Simulation summary

The (100) face of Br5InTl4 [I4/m] (t_film = 10.3 Å) was studied in DFT-PBEsol, where its conduction band minimum below the vacuum level equals 3.02 eV.